B2NP in #156 / hybrid DFT (HSE06) / lattice parameter a 2.874 angstrom / c-axis length 4.842 angstrom / mass per unit volume 3.192 g cm⁻³ / average nearest-neighbor distance 1.687 angstrom / d_min(N–first shell) 1.589 angstrom / longest N bond length in the first coordination shell 1.730 angstrom
TiIrZnAl in F-43m, -2% uniaxial strain along [111] / DFT (r2SCAN) / lattice parameter a 6.098 angstrom / mass per unit volume 9.742 g cm⁻³ / average nearest-neighbor distance 2.588 angstrom / d_min(Al–first shell) 2.584 angstrom / longest Al bond length in the first coordination shell 2.659 angstrom / mean strain normal to the load axis 0.462 %
AsFCl2 in Cm, at 1.5 GPa / rVV10 / lattice parameter a 5.874 angstrom / unit-cell edge length b 10.21 angstrom / c-axis length 4.044 angstrom / mass per unit volume 3.035 g cm⁻³ / average nearest-neighbor distance 2.040 angstrom / d_min(Cl–first shell) 2.259 angstrom
A15 Ta3Au / DFT (r2SCAN) / lattice parameter a 5.210 angstrom / mass per unit volume 17.37 g cm⁻³ / average nearest-neighbor distance 2.682 angstrom; vs expt.: a = 5.222 Å (Cr3Si type)